Calculated properties

Calculations on the gas-phase abstraction WH2Cp2 + Cl → WHCp2 + HCl with r²SCAN-D4//ωB97X-D3(BJ) (remark: the same calculation in ωB97M-V missed its lab check on transition metals' reaction enthalpies; strong spin-orbit coupling is left out) yield a reaction enthalpy at 298 K of -127.1 kJ/mol.
With PBE0-D3(BJ), we obtain for the gas-phase reaction BH2Br → BH + HBr (remark: not checked against measurements) a reaction enthalpy at 298 K of 451.6 kJ/mol and a reaction entropy at 298 K and 1 bar of 124 J/(mol K).
With RPBE//PBE0-D3(BJ), we obtain for the gas-phase reaction Al(N(CH3)2)2Cp → Al(N(CH3)2)2 + Cp (remark: not checked against measurements) a reaction enthalpy at 298 K of 238.7 kJ/mol.
With r²SCAN-D4//ωB97X-D3(BJ), we obtain for the gas-phase ligand-exchange reaction SiH3N(CH3)2 + Al(CH3)2Cl → SiH2ClN(CH3)2 + AlH(CH3)2 (remark: not checked against measurements) a reaction enthalpy at 298 K of 60.8 kJ/mol.
Calculations on the gas-phase reaction HfI4 + HF → HfFI3 + HI with r²SCAN-D4//PBE0-D3(BJ) yield a reaction enthalpy at 298 K of -42.1 kJ/mol.
Calculations on the gas-phase reaction Ir(acac)3 → Ir(acac)2 + acac (acac: acetylacetonate) with ωB97M-V//PBE0-D3(BJ) (remark: not checked against measurements) yield a reaction enthalpy at 298 K of 311.5 kJ/mol.
With optB88-vdW//PBE0-D3(BJ), we obtain for the gas-phase reaction Al(N(CH3)2)I2 → Al(N(CH3)2)I + I (remark: not checked against measurements) a reaction enthalpy at 298 K of 318.3 kJ/mol.
With PBE0-D3(BJ)//ωB97X-D3(BJ), we obtain for the gas-phase reaction NH3 + cyclo[OSiH2OSiH2OSiH2OSiH2] → NH2SiH2OSiH2OSiH2OSiH2OH (second reactant: a molecular model of a siloxane ring of four Si; surface modeled: silica) (remark: not checked against measurements) a reaction enthalpy at 298 K of 34.6 kJ/mol.